First-principles data

HSE06 run on Ca2VO3 (Immm), N substituting for O (site 1 of 2), 1 in 24 finished: substitution energy E_sub = 3.91 eV
PET-OMat-S+D3(BJ) (machine-learned potential) run on ZrGeO4 (zirconium orthogermanate) (I4_1/a, tetragonal), rhodium dopant on a zirconium site, 1 in every 8 substituted finished: substitution energy E_sub = 10.81 eV
rVV10 run on Mo2S3Se (R3m), P substituting for Se (site 1 of 2), 1 in 6 (remark: doubtful: it relaxed to a cell whose proportions differ from the given one's by over 8%) finished: substitution energy E_sub = 1.08 eV
PBEsol run on wurtzite zinc monoselenide (P6_3mc, hexagonal), scandium dopant on a zinc site, 1 in every 24 substituted (remark: doubtful) finished: substitution energy E_sub = -0.52 eV
MS-PBEl run on Hf2TiC3 (P-3m1, trigonal), boron dopant on a carbon site (site 3 of 4), 1 in every 24 substituted (remark: doubtful: it includes the strain energy of another functional's geometry) finished: substitution energy E_sub = 1.39 eV
HSE06 run on Cd2GeAs4 (Pnma, orthorhombic), aluminum dopant on a germanium site, 1 in every 4 substituted (remark: doubtful: it includes the strain energy of another functional's geometry) finished: substitution energy E_sub = -0.23 eV
HSE06 run on CaLa2SnN (P2/m, monoclinic), carbon dopant on a nitrogen site, 1 in every 6 substituted finished: substitution energy E_sub = 2.47 eV
HSE06 run on β-molybdenum digermanide, aluminum dopant on a germanium site, 1 in every 18 substituted finished: substitution energy E_sub = -0.46 eV